DFT results

r²SCAN predicts that neutral C_{i} in Al3B2Ru4 [P4/mmm, No. 123] (36-atom cell) has a density of states within about 0.4 eV of the Fermi level of 0.259 states/eV per atom.
HSE predicts that the (001) face of GeHfMo [Pnma, No. 62] (12.4 Å film) has a calculated band gap of 0.00 eV.
HSE gives neutral Va_{Se} in ordered CdS0.6Se0.4 [Immm, No. 71] (30-atom cell, from the pure elements) (remark: doubtful: it includes the strain energy of another functional's geometry) a formation energy of 2.49 eV.
HSE gives the (100) face of Ga2LaZr2 [I4/mmm, No. 139] (6.4 Å film) a calculated band gap of 0.00 eV.
r²SCAN+SOC gives neutral Va_{Si} in ordered ZrCuGe0.5Si0.5Sb [P-4m2, No. 115] (32-atom cell) a density of states within about 0.4 eV of the Fermi level of 0.240 states/eV per atom.
r²SCAN+rVV10 gives A15 V3Pd [Pm-3n] a density of states within about 0.4 eV of the Fermi level of 1.251 states/eV per atom.
r²SCAN+rVV10 gives MoPt2S4SeTe [P1, No. 1] (remark: doubtful: the gap is so narrow that the bands may be inverted) a hole mass (harmonic mean over directions) of 0.821 m_e.
HSE predicts that Ga6Ge5La3Si [R3, No. 146] has a formation energy of -0.47 eV/atom.
HSE06+D3(BJ) gives neutral Ti_{Pt} (site 1 of 2) in Pt2Se8SnTi [P3m1, No. 156] (36-atom cell, from the pure elements) (remark: doubtful: it includes the strain energy of another functional's geometry) a formation energy of -1.70 eV.
PET-OMAD-S (machine-learned potential) predicts that neutral Va_{In} (site 1 of 4) in Al3AsIn4P6 [P1, No. 1] (28-atom cell, from the pure elements) has a formation energy of 3.98 eV.
r²SCAN+rVV10 predicts that BaO3Sb [C2/m, No. 12] (remark: doubtful) has a mean electron effective mass of 0.27 m_e.
HISS predicts that the (110) surface of Nb2FePd [P4/mmm] (7.9 Å film) (remark: doubtful: it includes the strain energy of another functional's geometry) has a surface energy of 2.34 J/m2.